Q: What does RPBE give for Zn diffusion along the Σ17 (410)[001] symmetric tilt grain boundary in fcc Cu (remark: the same calculation in r2SCAN missed its lab check)?
A: The segregation energy from its most stable site in bulk Cu (negative if bound) is -0.18 eV.

Task: estimate the harmonic transition-state theory on optB88-vdW//rev-vdW-DF2 result for the reaction CH3N(CH3)CH2CH2N* → CH3N(CH2)CH2CH2N* + H* on Co/Si-terminated CoSi2(110) (remark: the same calculation in rev-vdW-DF2 missed its lab check on barriers).
Answer: log10 of the forward rate constant in s⁻¹ (200 °C) 3.8, log10 of the forward rate constant in s⁻¹ (300 °C) 5.6, log10 of the forward rate constant in s⁻¹ (400 °C) 6.8 and log10 of the backward rate constant in s⁻¹ (300 °C, per site at unit coverages) 6.7

Q: What does harmonic transition-state theory on optB88-vdW//rev-vdW-DF2 give for the reaction SiCl3N(C(CH3)(NCH3))(CH3)* → Me-amd* + SiCl3* on Sc/Si-terminated ScSi(010) (axes c < a < b) (Me-amd: N,N'-dimethylacetamidinate) (remark: the same calculation in rev-vdW-DF2 missed its lab check on barriers; only an estimate, as no saddle converged; a reactant or product has no intact minimum)?
A: The log10 of the backward rate constant in s⁻¹ (300 °C, per site at unit coverages) is -8.6.

Task: estimate the HSE06 ΔSCF on r2SCAN+rVV10 geometries result for a C atom (in C12H29N3Ta; bonded to N and 3 C) of the adsorbed product of the step N-H* + Ta(NtBu)(NEt2)3 → N-Ta(NtBu)(NEt2)2* + HNEt2 on NH2/NH-terminated β-Si3N4(0001) with 6.0 NH2 nm⁻² and 6.0 NH nm⁻² (coverage 0.67 per nm²) (remark: its lab check passed, but had no case like this; the product may have lower forms).
Answer: core-level C 1s binding energy (from the vacuum level of the adsorbate-free surface, calibrated to one measured line) 290.20 eV

Task: estimate the r2SCAN+rVV10 result for a free-standing (111) film of 6 cation layers cut from monoclinic (P21/c) ZrO2 (bare, doped with 1 Sr for Zr and 1 O vacancy per 49 Å² cell, dopants in the outermost cation layer) (remark: not checked against measurements; the k-mesh can miss a band edge).
Answer: ionisation energy (face near the dopants) 6.43 eV, ionisation energy (far face) 6.78 eV, electron affinity (face near the dopants) 2.53 eV, electron affinity (far face) 2.88 eV and calculated band gap (counting any surface states) 3.90 eV

Task: estimate the HSE06 on r2SCAN+rVV10 geometries result for zinc-blende-type AlN alloyed with Mg and Ge at cation fractions of 25% and 25%, respectively (stress-free, one quasi-random Al24Mg12Ge12N48 cell) (remark: not checked against measurements).
Answer: energy relative to the wurtzite phase 44.9 meV per formula unit

Q: What does r2SCAN + defect scattering theory give for a nearest-neighbor V(Lu)–C(i) pair in Al2Lu (space group Fd-3m, cubic) (remark: not checked against measurements; a host atom left its site as it relaxed)?
A: The residual resistivity in the dilute limit is 57.3 μΩ cm per at.%.

Q: What does ωB97M-V//ωB97X-D3(BJ) give for the gas-phase dissociation Hf(OMe)4(PMe3)⁺ → Hf(OMe)4 + PMe3⁺ (remark: not checked against measurements)?
A: The dissociation energy at 0 K is 0.89 eV.

Q: What does ωB97X-D3(BJ) give for the vapor-phase ligand metathesis of PtF6 with SiH2Cl2 giving PtClF5 and SiH2ClF?
A: The Pt-Cl distance (new bond in the first product) is 2.23 Å, the Pt-Cl Mayer bond order (new bond in the first product) is 0.96, the Hirshfeld charge on the Pt in the first product is 0.91 e, the Si-F distance (new bond in the second product) is 1.59 Å, the Si-F Mayer bond order (new bond in the second product) is 1.11 and the Hirshfeld charge on the Si in the second product is 0.44 e.

Task: estimate the r²SCAN result for an H atom (neighbours Ga at 1.52 Å (which has 3 O); nearest O at 2.22 and 2.63 Å) at an O vacancy holding one H (charge -1; as H on metal; the missing O was bonded to 2 In and 2 Ga; nearest metals In at 1.8 Å, Ga at 2.0 Å, In at 2.1 Å, Ga at 2.5 Å and Ga at 3.7 Å) in amorphous indium gallium oxide with an atomic In:Ga ratio of 1:2 (remark: such values missed their lab check, which had only other elements; a learned potential made the glass; metals trap two of the electrons, and in HSE06 such forms are almost never as stable as charge +1).
Answer: quadrupole coupling C_Q of ²H 0.090 MHz and field-gradient asymmetry η 0.04

Task: estimate the HSE result for interstitial H near the interfaces of the Si(110)/SiO2/HfO2 stack (1.8 Å into the amorphous SiO2 from interface 1, the upper (110) face of Si against SiO2, bonded to 1 O at charge +1, bonded to 1 Hf + 1 Si at charge -1) (remark: one site in one model; its depth differs with its charge; this method missed its lab check).
Answer: transition level above valence band of Si (+1/-1) 0.71 eV, transition level below conduction band of Si (+1/-1) 0.42 eV, transition level above valence band of amorphous SiO2 (+1/-1) 4.31 eV, transition level below conduction band of amorphous SiO2 (+1/-1) 3.17 eV, transition level above valence band of amorphous HfO2 (+1/-1) 3.56 eV and transition level below conduction band of amorphous HfO2 (+1/-1) 2.00 eV

Task: estimate the TASK result for interstitial H near the SiO2/Si0.75Ge0.25(001) interface, with the Si0.75Ge0.25 strained to Si (0.6 Å into the amorphous SiO2 from interface 1, bonded to 1 Si at charge +1, bonded to 1 Si at charge -1) (remark: one site in one model; one charge is only metastable; includes a wider rearrangement of the stack; its rebonding leaves an atom further out short of a bond; the same calculation in HSE06 missed its lab check).
Answer: transition level above valence band of Si0.75Ge0.25 (0/-1) 0.88 eV